{"compound": "Ba2BiGe2", "space_group": "Fmmm", "method": "r²SCAN", "theoretical band gap [eV]": 0.00}
{"compound": "LiN2OYZr", "space_group": "Imm2", "method": "r2SCAN+rVV10", "theoretical band gap [eV]": 2.01}
{"compound": "chromium manganese germanide Cr2MnGe", "space_group": "Ama2", "method": "r²SCAN", "theoretical band gap [eV]": 0.00}
{"compound": "elpasolite CrF6NaRb2", "method": "r2SCAN+U", "theoretical band gap [eV]": 4.10}
{"compound": "ZnSb2", "space_group": "Pna21", "system": "no spin", "method": "r2SCAN+rVV10", "theoretical band gap [eV]": 0.87}
{"compound": "lead indium oxide Pb3In4O12", "space_group": "R3", "method": "HSE", "theoretical band gap [eV]": 1.18}
{"compound": "Li6MgSe4", "space_group": "P-42m", "method": "r²SCAN", "theoretical band gap [eV]": 3.45}
{"compound": "magnesium chromium sulfide MgCrS2", "space_group": "C2/c", "method": "HSE", "theoretical band gap [eV]": 1.78}